cubic CaF2 (111) deposited on monoclinic MnPS3 (001)
functional: r²SCAN+rVV10
work of separation: 0.225 J/m²
shortest distance across: 3.01 Å
interface dipole: 0.0797 eV

hexagonal MgB2 (10-11) deposited on cubic MgO (100), fit 2
functional: r²SCAN+rVV10
remark: this method failed a lab check: work of separation
work of separation: 0.639 J/m²

trigonal SnS2 (0001) deposited on monoclinic Nb2O5 (001)
functional: r²SCAN+rVV10
work of separation: 0.219 J/m²
shortest distance across: 2.89 Å
interface dipole: -0.0499 eV

cubic ZnS (100) deposited on orthorhombic Sr2Sn (001)
functional: r²SCAN+rVV10
work of separation: 1.36 J/m²
shortest distance across: 2.53 Å
interface dipole: 1.65 eV

Rh (001)/SrMoO4 (112) interface
functional: r²SCAN+rVV10
remark: this method failed a lab check: a work of adhesion's change between two substrates
work of separation: 0.940 J/m²
work of adhesion (at most twice the metal's surface energy): 0.938 J/m²
contact angle: 134 degrees

cubic Na2S (110) deposited on cubic BaS (100)
functional: r²SCAN+rVV10
work of separation: 0.685 J/m²
shortest distance across: 2.83 Å
interface dipole: 0.487 eV

W (110)/polar orthorhombic hafnia-structured ZrO2 (110) interface
functional: r²SCAN+rVV10
remark: this method failed a lab check: a work of adhesion's change between two substrates
work of separation: 1.99 J/m²
work of adhesion (at most twice the metal's surface energy): 1.99 J/m²
contact angle: 119 degrees

tetragonal Mo2B (001) deposited on tetragonal ZnGeAs2 (100)
functional: r²SCAN+rVV10
remark: this method failed a lab check: work of separation
work of separation: 3.07 J/m²

I4/mmm La2O2Te(101) on P42/mnm ZnF2(110)
functional: r²SCAN+rVV10
work of separation: 0.571 J/m²
shortest distance across: 2.53 Å
interface dipole: -1.25 eV

trigonal MgBr2 (0001) deposited on orthorhombic SiS2 (110)
functional: r²SCAN+rVV10
work of separation: 0.122 J/m²
shortest distance across: 3.39 Å
interface dipole: -0.0386 eV

rhombohedral MgPSe3 (0001) deposited on cubic GaN (111)A
functional: r²SCAN+rVV10
work of separation: 1.18 J/m²
shortest distance across: 1.67 Å
interface dipole: 0.474 eV

P41212 Ti5Si4(001) on Fm-3m Rb2O(100)
functional: r²SCAN+rVV10
remark: this method failed a lab check: work of separation
work of separation: 1.81 J/m²

rhombohedral NaTmS2 (10-14) deposited on hexagonal WSe2 (0001)
functional: r²SCAN+rVV10
work of separation: 0.323 J/m²
shortest distance across: 3.53 Å
interface dipole: 0.0264 eV

monoclinic Ga2O3 (100) deposited on cubic BeTe (110)
functional: r²SCAN+rVV10
work of separation: 0.294 J/m²
shortest distance across: 1.62 Å
interface dipole: -0.551 eV

cubic Ca2Ta2O7 (110) deposited on tetragonal CuAlS2 (110)
functional: r²SCAN+rVV10
work of separation: 0.915 J/m²
shortest distance across: 1.76 Å
interface dipole: -1.90 eV

orthorhombic Ta3N5 (110) deposited on rhombohedral ZnPtF6 (01-12)
functional: r²SCAN+rVV10
work of separation: 1.01 J/m²
shortest distance across: 2.06 Å
interface dipole: -2.15 eV

hexagonal Ru (10-10) deposited on monoclinic HfO2 (10-1)
functional: r²SCAN+rVV10
remark: this method failed a lab check: work of separation
work of separation: 1.72 J/m²

F-43m AlAs(110) on Cmcm Al2TiO5(010)
functional: r²SCAN+rVV10
work of separation: 0.585 J/m²
shortest distance across: 1.83 Å
interface dipole: 0.0946 eV

Sn (100)/TaC (001) interface
functional: r²SCAN+rVV10
work of separation: 1.19 J/m²
work of adhesion (at most twice the metal's surface energy): 1.19 J/m²
contact angle: 0 degrees
spacing: 2.74 Å

cubic NbN (100) deposited on trigonal PtSe2 (0001)
functional: r²SCAN+rVV10
work of separation: 1.30 J/m²
shortest distance across: 2.72 Å
contact potential: -1.88 eV

tetragonal MgF2 (100) deposited on cubic BaSnO3 (100)
functional: r²SCAN+rVV10
work of separation: 0.616 J/m²
shortest distance across: 2.06 Å
interface dipole: 1.36 eV

Pm-3m RuAl(110) on Pm-3m LaPd3(110)
functional: r²SCAN+rVV10
work of separation: 3.72 J/m²
shortest distance across: 2.51 Å
contact potential: 0.600 eV

hexagonal AlN (10-10) deposited on cubic BP (100)
functional: r²SCAN+rVV10
work of separation: 2.39 J/m²

orthorhombic CaTiO3 (010) deposited on tetragonal K2HgO2 (001)
functional: r²SCAN+rVV10
work of separation: 1.60 J/m²
shortest distance across: 2.17 Å
interface dipole: 4.29 eV

cubic Au (100) deposited on monoclinic HfO2 (11-1)
functional: r²SCAN+rVV10
remark: this method failed a lab check: work of separation
work of separation: 0.849 J/m²

hexagonal Hf (0001) deposited on cubic ScPt3 (110), fit 4
functional: r²SCAN+rVV10
work of separation: 5.93 J/m²
shortest distance across: 2.60 Å
contact potential: -0.271 eV

cubic LiBr (100) deposited on tetragonal In2S3 (001)
functional: r²SCAN+rVV10
work of separation: 0.544 J/m²
shortest distance across: 2.54 Å
interface dipole: -0.123 eV

cubic Pt (110) deposited on orthorhombic BaSiN2 (010)
functional: r²SCAN+rVV10
remark: this method failed a lab check: work of separation
work of separation: 1.24 J/m²

rhombohedral BaTiF6 (11-20) deposited on monoclinic SrSiO3 (10-1)
functional: r²SCAN+rVV10
work of separation: 0.547 J/m²
shortest distance across: 2.51 Å
interface dipole: 0.0126 eV

orthorhombic Pd2B (010) deposited on cubic MgO (100)
functional: r²SCAN+rVV10
remark: this method failed a lab check: work of separation
work of separation: 0.813 J/m²

hexagonal YSi2 (10-10) deposited on tetragonal FePd (001)
functional: r²SCAN+rVV10
work of separation: 3.21 J/m²
shortest distance across: 2.30 Å
contact potential: 0.113 eV

cubic ZnTe (100) deposited on tetragonal SrBr2 (001)
functional: r²SCAN+rVV10
work of separation: 0.283 J/m²
shortest distance across: 2.41 Å
interface dipole: 0.486 eV